[r2SCAN] Li2B in Cmcm, #63: calculated band gap Eg = 0.00 eV
[vdW-DF-cx] ZrSiS4 in C2/m, #12: volume per atom = 22.6 Å³/atom
[r²SCAN+rVV10] vanadium antimonate in I4_1/amd, #141: volume per atom = 13.4 Å³/atom
[r2SCAN] anatase-type ZrO2 in I41/amd: calculated density = 4.75 g cm⁻³, energy above the convex hull of competing phases = 48 meV atom⁻¹, cohesive energy = 7.48 eV atom⁻¹; vs experiment: ZrO2 (monoclinic, P21/c): cohesive energy 7.63 eV per atom (atomization enthalpy at 298 K, thermochemical cycle); ZrO2 (α, monoclinic, P21/c): density 5.68 g/cm³ (293 K)
[HSE06] InLiGe2Se4 in C2/m, #12: calculated band gap Eg = 0.40 eV
[PBEsol] Ag2Mg in Cmcm, #63: electrical resistivity at 300 K = 4.0 μΩ cm
[r²SCAN, of the electrons alone, at long wavelengths] Cs3GaWO6 in P2/m: refractive index = 1.669, optical anisotropy Δn = 0.032
[r²SCAN+rVV10, from the optical spectrum] Ga2Ti in I4_1/amd, #141: free-carrier plasma energy = 3.55 eV